[r2SCAN+U] LaMnGeO5 (P-1): hole mass (along b) = 1.4 m_e, hole mass (at 2° from the normal to the ab plane) = 44 m_e